At the r²SCAN+rVV10 level, an N atom (bonded to 2 C and Si) of intact adsorbed SiH3(NEt2) on clean RuAl(110) (1.00 nm⁻² coverage) (remark: at best metastable, as a reacted form is lower) shows a shortest bond length N-C of 1.43 Å, a longest bond length N-C of 1.46 Å, a bond length N-Si of 1.74 Å and a height above the adsorbate-free surface's top heavy atom of 3.9 Å. According to ωB97M-V//ωB97X-D3(BJ), gaseous SF5Cl (name: chloropentafluorosulfur) has an adiabatic ionization energy of 11.84 eV and an adiabatic electron affinity of 2.65 eV. At the HSE06 level, V_O + 2 F near the a-Al2O3/a-In3GaZn2O8 interface (0.4 Å into the a-Al2O3 from interface 1) (remark: one site in one model; a lower structure may be missing; not checked against measurements) shows a passivation reaction energy (negative if exothermic) exchanging atoms with F2 molecules (Fermi level at mid-gap of amorphous In3GaZn2O8) of -4.05 eV and a passivation reaction energy (negative if exothermic) from 2 HF, releasing H2 (Fermi level at mid-gap of amorphous In3GaZn2O8) of 1.76 eV. At the r²SCAN with semicore states level, an O atom (bonded to 1 In and 3 Zn at 1.90 to 2.39 Å) in amorphous InGaZnO4 (cooled at 3 K/ps) (defect-free, quenched sample 1) (remark: such values missed their lab check; a learned potential made the glass; the sign means little, as η is near 1) shows a quadrupole coupling C_Q of ¹⁷O of 3.39 MHz. According to r²SCAN+rVV10 with HSE06 band edges, a Si substitutional on Se (Si_Se) in wurtzite cadmium selenide (at the chemical-potential limit giving the lowest formation energy, Δμ(Si) = 0 eV, Δμ(Se) = -1.45 eV (elemental references)) (remark: not checked against measurements) has a formation energy with Fermi level in mid gap of 2.77 eV. According to scalar-relativistic Hartree-Fock, a two-atom system of uncharged Ag and Os in free space (pair energy minus the sum of the isolated-atom energies, lowest state found) (remark: not checked against measurements; lacks spin-orbit coupling, which matters here) has an interaction energy (1.1 Å apart) of 165.1 eV, an interaction energy (1.2 Å apart) of 106.5 eV, an interaction energy (1.3 Å apart) of 70.26 eV, an interaction energy (1.4 Å apart) of 47.02 eV, an interaction energy (1.5 Å apart) of 31.84 eV and an interaction energy (1.6 Å apart) of 21.96 eV. At the r²SCAN + Boltzmann transport level, bcc molybdenum with its (100) face coated by a thin layer of melt-quenched Al2O3 (layer coverage 50 nm⁻², mean over 2 configurations, surface supercell area 159 Å²) (remark: this method missed its lab check; a learned potential made the layer; the bare face reconstructs in this cell) shows a diffuseness 1 - p of electron scattering (share of drift momentum lost, 0 if specular) of 0.843 and an added resistivity times thickness per surface of a thick film of 10.79 μΩ cm nm. At the transition-state theory on ωB97M-V//r²SCAN+rVV10 level, (cyclopentadienyl)tris(dimethylamido)hafnium adsorbed on a full inhibitor layer of aniline (bound by aniline + OH* → C6H6N* + H2O; 4.2 per nm²), less one molecule per cell, on OH-terminated amorphous HfO2 (6.7 OH nm⁻²) (1.19 nm² supercell, gas pressure 10 Pa) (remark: not checked against measurements; one patch of a glass that a learned potential made; with estimated vibrations) shows a log10 of the equilibrium fractional coverage by the intact molecule, ignoring reactions (250 °C) of -7.1.